Calculated properties

| Crystal | Case | Functional | Remark | Log10 of the backward rate constant in s⁻¹ (300 °C, per site at unit coverages) |
|---|---|---|---|---|
| reaction Ru(PhEt)(chd)* → Ru(cyclo[C(CHCH3)CHCHCHCHCH])(chd)* + H* on Ru(0001) | PhEt: ethylbenzene, chd: 1,3-cyclohexadiene | harmonic transition-state theory on RPBE//rev-vdW-DF2 | an adsorbate's ring lies on the surface, and has nearly left its metal | -2.4 |
| SiH4* dissociation into SiH3* + H* on the Ir(211) surface at an acac coverage of 1.6 nm⁻² | 1.82 nm² cell, acac: acetylacetonate | harmonic transition-state theory on r²SCAN+rVV10//rev-vdW-DF2 | the same calculation in rev-vdW-DF2 missed its lab check on clean surfaces' barriers; a bond is so stretched that an adsorbate may be little more than its pieces; the layer rearranges into a higher form than its reference, and a lower one may exist; an adsorbed state may be short-lived; the layer has a lower arrangement that the search missed; counts from the reactant's rearranged layer; the search may have missed a lower arrangement of the layer; the saddle is mainly another motion than the bond's breaking; further bonds break past the saddle | -17.4 |
| HI* → H* + I* on CH2CHCH2-precovered Rh(111) (3.0 CH2CHCH2/nm²) | in-plane cell area 1.01 nm² | harmonic transition-state theory on rev-vdW-DF2 | this method missed its lab check on clean surfaces' barriers; the saddle is mainly another motion than the bond's breaking | -5.3 |
| elementary step cyclo[C(CH2CH3)(SiI3)CHCHCHCH]* → (EtCp)* + SiI3* on Ni/Si-terminated (010) NiSi in the b < a < c axis convention | - | harmonic transition-state theory on rev-vdW-DF2 | this method missed its lab check on barriers; an adsorbate has partly split; the surface itself rearranges | -7.1 |
| elementary step N2* → 2 N* on the Si-terminated (111) surface of CoSi2 bearing 16.1 preadsorbed Si per nm² | in-plane cell area 1.12 nm² | harmonic transition-state theory on r²SCAN+rVV10//rev-vdW-DF2 | the same calculation in rev-vdW-DF2 missed its lab check on clean surfaces' barriers; the surface itself rearranges; the products may have a lower form, or attract | 2.0 |
| iodine-assisted abstraction NH3* + I* → NH2* + HI* on Mo(321) precovered with 6.3 I per nm² | in-plane cell area 1.11 nm² | harmonic transition-state theory on r²SCAN+rVV10//rev-vdW-DF2 | the same calculation in rev-vdW-DF2 missed its lab check on clean surfaces' barriers; an adsorbed state may be short-lived | 6.0 |